free-standing (101) slab of polar orthorhombic (Pca21) HfO2 with 8 cation layers, polar c axis, coverage of 3 H2O per 36 Å² on each face
functional: r²SCAN+rVV10
remark: not checked against measurements; it may have no barrier to the lower form; only metastable
effective coordination number in cation layer 7, counted from the positively polarized surface: 6.7
effective coordination number in cation layer 8, counted from the positively polarized surface: 6.5

a-Si3N4 with an areal density of 4.3 per nm² for NH2 and 4.3 per nm² for NH, reaction RuO4 → RuO4* (in which the surface's Si-N bond parts) at a full inhibitor layer of CF3COOH (bound by CF3COOH + NH2* → C2O2F3* + NH3; 3.4 per nm²), in-plane cell area 1.16 nm², pressure of the gas 10 Pa
functional: transition-state theory on r²SCAN+rVV10
remark: not checked against measurements; from a constrained structure, not a true saddle; its edge-sharing tetrahedra may be unusually reactive; one patch of a glass that a learned potential made; the final products' energy is unknown; the slab has a lower form; with estimated vibrations
lg(r_net / s⁻¹) per site, competing pathways excluded, T = 150 °C: -35.1
lg(r_net / s⁻¹) per site, competing pathways excluded, T = 250 °C: -28.2
lg(r_net / s⁻¹) per site, competing pathways excluded, T = 350 °C: -23.5

silicon (Si) in Fd-3m, #227, [100] tensile test at a constant confining pressure of 4 GPa, other stresses relaxed, stress and strain measured from the hydrostatically compressed state
functional: r2SCAN
transverse strain perpendicular to the loading direction and to [010] at 1% tensile strain: -0.3 %
transverse strain perpendicular to the loading direction and to [010] at 2.5% tensile strain: -0.7 %
transverse strain perpendicular to the loading direction and to [010] at 5% tensile strain: -1.4 %
transverse strain perpendicular to the loading direction and to [010] at 7.5% tensile strain: -1.9 %
transverse strain perpendicular to the loading direction and to [010] at 10% tensile strain: -2.5 %
transverse strain perpendicular to the loading direction and to [010] at 12.5% tensile strain: -2.9 %

the gas-phase dissociation AlMe(OAc)⁺ → AlMe + OAc⁺ (rearranged)
functional: ωB97M-V//ωB97X-D3(BJ)
remark: not checked against measurements
dissociation energy (T = 0 K): 5.90 eV

w-aluminum nitride, niobium on the aluminum site, under the most favourable growth conditions for the dopant, Δμ_Nb = -0.49 eV and Δμ_Al = -1.09 eV relative to the elemental phases
functional: r²SCAN with HSE06 band edges
remark: an unsure finite-size correction; not checked against measurements
formation energy at the VBM for charge state -3: 20.62 eV

the reaction SiBrCl* → SiCl* + Br* on Si-terminated Mo3Si(110)
functional: RPBE//rev-vdW-DF2
remark: not checked against measurements
reaction energy with each species adsorbed separately: -0.10 eV

SiH(CH3)3 adsorbed on CH3-precovered Ir(111) with 7.8 CH3 per nm², 1.03 nm² surface supercell
functional: RPBE//rev-vdW-DF2
remark: the same calculation in rev-vdW-DF2 missed its lab check on clean surfaces; it may split as it lands
ΔE_ads relative to the clean surface (positive = weaker adsorption): -0.17 eV

hydrolysis of the Ta–N bond by liquid water in the TaO(OH)2-NHTaO(OH)2 cluster model of an oxidized tantalum nitride surface, hydrolyzed in pure water, 3 more waters included explicitly
functional: ωB97M-V/SMD//B3LYP-D4
remark: this method missed its lab check; the metal has fewer neighbors than in many solids, so may react far more easily than its film; the metal may hold too few waters; ωB97M-V's barriers on metals are below measured ones; forms with a further bridge, which can be much lower, were left out
free energy of activation ΔG_act (25 °C, max. rise from reactants or any prior minimum): 43.8 kJ/mol
base-10 logarithm of the per-bond Eyring rate (s⁻¹) in neat water at 25 °C: 5.1

methylated amorphous SiO2 (a model of SiOCH), with 2.8 Si-CH3 and 1.4 OH per nm², reaction O-H* + SiH4 → O-SiH3* + H2, 1.45 nm² cell
functional: HSE06-D3(BJ)//r²SCAN+rVV10
remark: r2SCAN+rVV10 missed its lab check on barriers; one patch of a glass that a learned potential made; the slab may have a lower form
transition-state energy relative to the adsorbed state: 1.71 eV
energy of the transition state with respect to the separated reactants: 1.32 eV

YMgCu4 in F-43m, #216, geometry optimized at the r²SCAN level
functional: HSE06
average Fermi velocity: 7.04 ×10⁵ m/s

first transition state along the NH3-mediated Si–O hydrolysis pathway of an aqueous Si(OH)3-OSiH3 cluster representing SiO2, 3 further explicit waters, etchant at 1 mol/L, associative path; at this point: Si-O forms and H transfer
functional: ωB97M-V/SMD//B3LYP-D4
Wiberg bond index of the Si–O bond to the leaving group: 0.62
IAO net charge q(Si) of the central atom: 1.87 e
IAO charge on the leaving O: -1.03 e
WBI(Si–O, forming): 0.32

InGaZnO4 (amorphous, low density, 5.24 g/cm³), O atom (bonded to 2 In, 1 Ga and 1 Zn; 3.07 Å from the defect) at an O vacancy holding two H (charge +2; as one H on metal and a hydroxyl; the missing O was bonded to 2 In and 2 Zn; nearest metals In at 2.0 Å, In at 2.2 Å, Zn at 2.2 Å, Zn at 2.3 Å and Ga at 3.4 Å)
functional: r2SCAN
remark: such values missed their lab check; a learned potential made the glass; the sign means little, as η is near 1
nuclear quadrupole coupling constant C_Q of ¹⁷O: -2.34 MHz
electric field gradient asymmetry parameter: 0.98

Ge(100)-2×1 saturated with one OH and one H per dimer (OH groups aligned on one side of the row), band of the symmetric C-H stretch of CH3 bonded to N (6 modes per cell) at the reacting site after the step O-H* + Hf(NMe2)4 → O-Hf(NMe2)3* + HNMe2, 1.3 nm² supercell
functional: PBEsol
remark: the product may have lower forms
bond length averaged over the stretching bonds: 1.111 angstrom

bare Mo(110) vs. amorphous Si3N4 (4.3 nm⁻² NH2, 4.3 nm⁻² NH), initial uptake of MoCl5 after the inhibitor imidazole (100 Pa; a full layer wherever it stays), precursor partial pressure 10 Pa
functional: transition-state theory on rev-vdW-DF2//r²SCAN+rVV10 (no better than guessing on published processes)
remark: this method missed its lab check on sticking probabilities; first steps on ideal surfaces, not a film's selectivity; one patch of a glass that a learned potential made; the limits are for a further step that takes 1 s or no time; the slab has a lower form; this approach missed its lab check on selectivity; uptake on Mo(110) may be too high; uptake on Si3N4 is rough
lower bound on the orders of magnitude by which uptake is faster on Mo(110) than on Si3N4 at 550 °C: 0.4
upper limit of log10(R_Mo(110)/R_Si3N4) for uptake at 550 °C: 1.4

isolated system of one neutral bromine atom and one neutral palladium atom, lowest-lying electronic state obtained
functional: scalar-relativistic r²SCAN
relative energy E_rel of the second-lowest vs. the lowest electronic configuration found at 0.35 Å: 0.12 eV
relative energy E_rel of the second-lowest vs. the lowest electronic configuration found at 0.45 Å: 0.74 eV
relative energy E_rel of the second-lowest vs. the lowest electronic configuration found at 1.1 Å: 0.38 eV
relative energy E_rel of the second-lowest vs. the lowest electronic configuration found at 1.2 Å: 0.18 eV
relative energy E_rel of the second-lowest vs. the lowest electronic configuration found at 1.3 Å: 0.51 eV
relative energy E_rel of the second-lowest vs. the lowest electronic configuration found at 1.4 Å: 0.65 eV

tetragonal (P42/nmc) Hf0.5Zr0.5O2 with Al on 12.5% of the cation sites and F on 6.25% of the anion sites, stress-free, one quasi-random Hf14Zr14Al4O60F4 cell
functional: r2SCAN
remark: not checked against measurements; the tetragonal cell is distorted, and is tetragonal only on average
min(apc, bpc, cpc): 5.011 angstrom
intermediate axis length of the pseudocubic unit cell: 5.071 angstrom
longest pseudocubic lattice constant: 5.284 angstrom

HfBr4 in C2/c
functional: r²SCAN+rVV10//rev-vdW-DF2
remark: not checked against measurements; has imaginary modes
ΔfH at T = 298 K, harmonic, referenced to Hf(s) + Br2(g) at p(Br2) = 1 bar: -1.802 eV atom⁻¹

isolated system of one neutral nickel atom and one neutral iodine atom, lowest state identified, negative values mean the iodine end is negative
functional: scalar-relativistic r²SCAN
electric dipole moment at an internuclear distance of 1.3 Å: -0.94 D
electric dipole moment at an internuclear distance of 1.4 Å: -1.39 D
electric dipole moment at an internuclear distance of 1.5 Å: -1.68 D
electric dipole moment at an internuclear distance of 1.6 Å: -1.90 D
electric dipole moment at an internuclear distance of 1.8 Å: -2.33 D
electric dipole moment at an internuclear distance of 2 Å: -2.82 D

Si-O cleavage by aqueous HF/CH3COOH in a Si(OH)2F-OSiH3 cluster representing SiO2, associative reaction path, 1 M etchant as a preformed complex, 3 added explicit waters
functional: ωB97M-V/C-PCM//B3LYP-D4
remark: this method missed its lab check
free energy of activation ΔG_act (25 °C, max. rise from reactants or any prior minimum): 51.5 kJ/mol
per-bond log10 TST rate (rate in s⁻¹) for 1 M preassociated etchant at T = 25 °C: 3.8

H-covered InP(110) at a coverage of 1.4 H atoms/nm², starting from the clean surface, surface unit cell of 1.47 nm²
functional: r²SCAN+rVV10
mean Bader charge before modification of surface P bonded to 1 H of the added atoms: -0.82 e
avg. Bader partial charge, surface P carrying 1 added H, after modification: -0.13 e
avg. P-In back bond length, surface before modification, intact bonds, surface P with 1 added H: 2.528 angstrom
average length of the unbroken P–In back bonds after surface modification, for surface P atoms with 1 added H attached: 2.659 angstrom

a-In-Ga-O (cation ratio In:Ga = 3:1), Ga atom (bonded to 4 O; 2.95 Å from the defect) at interstitial H (charge +1; as a hydroxyl; nearest metals Ga at 2.5 Å, In at 2.7 Å, Ga at 2.9 Å, Ga at 3.2 Å and In at 3.2 Å)
functional: LAK on r²SCAN geometries
remark: such values missed their lab check; a learned potential made the glass
C_Q(⁷¹Ga): 20.3 MHz

one H atom on free-standing graphene with a six-atom hole (one ring), where the atom lands
functional: RPBE-D3(0) on r²SCAN+rVV10 geometries
total m_spin: 1 μB
size of the largest atomic moment that opposes the main one (in its PAW sphere): 0.52 μB
size of the largest atomic moment (in its PAW sphere): 0.52 μB

nickel disilicide (NiSi2) in Fm-3m, #225, isolated 0.62 nm thick (111) slab, atomic layers: 6, termination: Si on Ni (both surfaces), as-cut outer layer spacing: 0.78 Å, adsorbate: O (ordered, top surface), coverage: 8 atoms/nm², temperature: 300 K, current direction: [10-1]
functional: r2SCAN
remark: not checked against measurements
ballistic conductance per unit width: 3.34 G₀/nm
Sharvin conductance per unit area: 0.416 ×10¹⁵ S/m²
per-area ballistic conductance ratio (G/A)/(G/A)_bulk: 0.755
electrical conductivity normalized to the bulk value for the same constant relaxation time: 0.743

Sc5Re2C7 in Cmmm, r2SCAN structure, axes c < a < b
functional: r²SCAN+SOC + Boltzmann transport with a constant mean free path
remark: not checked against measurements
Δρ⊥/ρ0 (orbital, averaged over three axes, Bλ = 100 T·nm): 1.6 %
Δρ⊥/ρ0 (orbital, averaged over three axes, Bλ = 1000 T·nm): 52 %
orbital magnetoresistance with field parallel to current (average of three axes, B times mean free path = 100 T nm): 0.80 %
orbital magnetoresistance with field parallel to current (average of three axes, B times mean free path = 1000 T nm): 19 %

gas-phase dissociative electron attachment e⁻ + n-C3F7 → C2F4⁻ + CF3, parent molecule: heptafluoropropyl radical
functional: PBE0-D3(BJ)//ωB97X-D3(BJ)
remark: not checked against measurements
thermodynamic threshold energy at 0 K: 1.76 eV

gaseous InH2Ph⁻, doublet, anion of: dihydrido(phenyl)indium
functional: ωB97X-D3(BJ)
Hirshfeld charge on In: -0.07 e
partial charge (Hirshfeld) per terminal H on the central In: -0.23 e
Hirshfeld charge on the phenyl ligand: -0.48 e
In Hirshfeld spin population: 0.79
Hirshfeld spin population on each terminal H atom bonded to the central In: 0.05
Hirshfeld spin population on the phenyl ligand: 0.11

dissociative electron capture by gaseous ReO3(NH2) to give ReO2(NH2)⁻ and atomic oxygen
functional: PBE0-D3(BJ)//ωB97X-D3(BJ)
remark: not checked against measurements
thermodynamic threshold energy at 0 K: 4.30 eV

zinc-blende cadmium telluride, arsenic–hydrogen complex (As_Te–H_i), charge 0, C3v symmetry, local vibrational mode: the highest of 3, mainly a stretch of As-H
functional: HSE06 at r²SCAN's lattice
harmonic wavenumber for a supercell of 64 lattice sites with single-k-point sampling: 2098 cm-1

Pca2₁ Hf0.5Zr0.5O2 with an uncompensated oxygen-vacancy concentration of 6.25% of the O sublattice, fully relaxed (zero stress), one Hf16Zr16O60 SQS realization, single ferroelectric domain, Voigt axes 1 ∥ long lattice vector and 3 ∥ P counted from fluorite
functional: HSE06
remark: not checked against measurements
piezoelectric coefficient d33: -4.3 pm/V
piezoelectric coefficient d31: -2.3 pm/V
piezoelectric coefficient d32: -1.6 pm/V
piezoelectric coefficient d15: -2.8 pm/V
piezoelectric coefficient d24: 6.3 pm/V
effective piezoelectric coefficient d33,f of a clamped film along c: -5.55 pm/V

amorphous In-Zn oxide (In:Zn = 1:1), O atom (bonded to 4 In; 3.43 Å from the defect) at an O vacancy holding one H (charge +1; as H on metal; the missing O was bonded to 3 In and 1 Zn; nearest metals Zn at 1.9 Å, In at 2.2 Å, In at 2.6 Å, In at 2.7 Å and Zn at 2.7 Å)
functional: r2SCAN
remark: such values missed their lab check; a learned potential made the glass; the sign means little, as η is near 1
nuclear quadrupole coupling constant C_Q of ¹⁷O: 1.68 MHz
electric field gradient asymmetry parameter: 0.94

gas-phase electron-impact dissociative ionization Mo(O)HCl + e⁻ → Cl⁺ + Mo(O)H + 2e⁻
functional: PBE0-D3(BJ)//ωB97X-D3(BJ)
remark: not checked against measurements
thermodynamic threshold energy at 0 K: 17.61 eV

gaseous PtO⁺, quartet, cation of: platinum monoxide
functional: ωB97X-D3(BJ)
Pt–O interatomic distance: 1.730 angstrom